First-principles data

Crystal & Case & Theory & Remark & Result \\
\hline
SiOCH model surface of methylated a-SiO$_{2}$ (2.8 Si-CH$_{3}$/nm², 1.4 OH/nm²) & reaction O-H* + Ru(EtCp)(NC4H4) → O-Ru(EtCp)* + pyrrole (Ru(EtCp)(NC4H4) = (ethylcyclopentadienyl)(pyrrolyl)ruthenium) at a full inhibitor layer of bis(dimethylamino)dimethylsilane (bound by SiMe2(NMe2)2 + H* → SiC4H12N* + C2H7N; 0.7 per nm²), supercell area 1.45 nm², p$_{gas}$ = 10 Pa & transition-state theory on r2SCAN+rVV10 & not checked against measurements; one patch of a glass that a learned potential made; the slab may have a lower form; with estimated vibrations & Arrhenius desorption energy E$_{des}$ of the gaseous product, T = 250 °C 0.72 eV; log10 A (s⁻¹) for desorption of the gaseous product at 250 °C 17.4; log10(k$_{des}$/s⁻¹) of the gaseous product at 250 °C 10.5 \\
non-crystalline HfO$_{2}$ with 6.7 surface OH groups per square nanometer & reaction C4H10O3P* + H* → BuPO3H2 at a full inhibitor layer of butylphosphonic acid (bound by BuPO3H2 + OH* → PC4H10O3* + H2O; 3.3 per nm²), 1.19 nm² surface unit cell & transition-state theory on rev-vdW-DF2//r2SCAN+rVV10 & r2SCAN+rVV10 missed its lab check on layers' densities and losses; one patch of a glass that a learned potential made; other bonds change too; with estimated vibrations & Arrhenius desorption energy E$_{des}$ of the gaseous product, T = 250 °C 2.76 eV; log10(k$_{des}$/s⁻¹) of the gaseous product at 250 °C -5.6 \\